DFT results

O₃ on hydroxylated monoclinic HfO₂(-111) with 2.3 terminal and 2.3 bridging OH per nm², non-dissociative adsorption, θ = 0.76 nm⁻²
functional: ωB97M-V//r2SCAN+rVV10
remark: not checked against measurements
adsorption energy E_ads (negative = exothermic): -0.45 eV